Simulation summary

compound	symmetry	system	method	result
Hf6Zr2N	Fm-3m	(111) surface, 20.6 Å film	r2SCAN	mean nearest-neighbour distance 2.428 angstrom; distance between the top and bottom atomic planes of the slab 18.05 angstrom; shortest interatomic distance 2.189 angstrom
Ba<sub>2</sub>AuSe(001) surface	Cmcm	11.8 Å thick film	r2SCAN	mean nearest-neighbour distance 3.144 angstrom; distance between the top and bottom atomic planes of the slab 9.767 angstrom; shortest interatomic distance 2.934 angstrom
FrOsF<sub>6</sub>(11-20) surface	R-3	8.1 Å thick film	r2SCAN	mean nearest-neighbour distance 2.043 angstrom; distance between the top and bottom atomic planes of the slab 6.905 angstrom; shortest interatomic distance 1.877 angstrom
BaSe3	Cmcm	(001) surface, 14.6 Å film	HSE06	mean nearest-neighbour distance 2.583 angstrom; distance between the top and bottom atomic planes of the slab 12.63 angstrom; shortest interatomic distance 2.349 angstrom
Ti<sub>2</sub>Ru<sub>3</sub>Ni<sub>2</sub>Al<sub>3</sub>(110) surface	P4mm	8.5 Å thick film	r2SCAN	mean nearest-neighbour distance 2.499 angstrom; distance between the top and bottom atomic planes of the slab 6.578 angstrom; shortest interatomic distance 2.395 angstrom
Cs<sub>2</sub>TiBr<sub>5</sub>I(100) surface	I4mm	7.7 Å thick film	HSE06	mean nearest-neighbour distance 2.804 angstrom; distance between the top and bottom atomic planes of the slab 7.329 angstrom; shortest interatomic distance 2.451 angstrom
HfCu<sub>2</sub>(10-11) surface	P6/mmm	6.7 Å thick film	r2SCAN	mean nearest-neighbour distance 2.508 angstrom; distance between the top and bottom atomic planes of the slab 4.948 angstrom; shortest interatomic distance 2.409 angstrom
Ir3Co4Pt	P4mm	(110) surface, 7.5 Å film	r2SCAN	mean nearest-neighbour distance 2.491 angstrom; distance between the top and bottom atomic planes of the slab 5.969 angstrom; shortest interatomic distance 2.353 angstrom
Cs<sub>3</sub>Rb<sub>3</sub>Bi<sub>2</sub>(11-20) surface	P3m1	6.4 Å thick film	PBEsol	mean nearest-neighbour distance 3.725 angstrom; distance between the top and bottom atomic planes of the slab 4.229 angstrom; shortest interatomic distance 3.573 angstrom
MgFe<sub>4</sub>Rh<sub>5</sub>(110) surface	P4/mmm	8.4 Å thick film	PBEsol	mean nearest-neighbour distance 2.515 angstrom; distance between the top and bottom atomic planes of the slab 6.842 angstrom; shortest interatomic distance 2.423 angstrom
BaScSn(100) surface	P4/nmm	12.4 Å thick film	r2SCAN	mean nearest-neighbour distance 3.186 angstrom; distance between the top and bottom atomic planes of the slab 10.65 angstrom; shortest interatomic distance 2.906 angstrom
LaCu<sub>2</sub>P<sub>2</sub>(11-20) surface	P-3m1	7.9 Å thick film	r2SCAN	mean nearest-neighbour distance 2.399 angstrom; distance between the top and bottom atomic planes of the slab 6.082 angstrom; shortest interatomic distance 2.231 angstrom
Hf<sub>4</sub>GeSi(101) surface	P4/mcc	4.1 Å thick film	r2SCAN	mean nearest-neighbour distance 2.729 angstrom; distance between the top and bottom atomic planes of the slab 2.826 angstrom; shortest interatomic distance 2.566 angstrom
BaPd<sub>2</sub>Ge(11-20) surface	R-3m	6.5 Å thick film	r2SCAN	mean nearest-neighbour distance 2.685 angstrom; distance between the top and bottom atomic planes of the slab 4.814 angstrom; shortest interatomic distance 2.496 angstrom
ZrRuAl(10-10) surface	P-62m	8.4 Å thick film	r2SCAN	mean nearest-neighbour distance 2.558 angstrom; distance between the top and bottom atomic planes of the slab 6.553 angstrom; shortest interatomic distance 2.524 angstrom
In2Ga2SSe3	Pm	sheet, 1 layer	HSE06+D3	mean nearest-neighbour distance 2.462 angstrom; out-of-plane distance between the outermost atoms 5.144 angstrom; lattice constant a 3.823 angstrom; lattice constant b 6.669 angstrom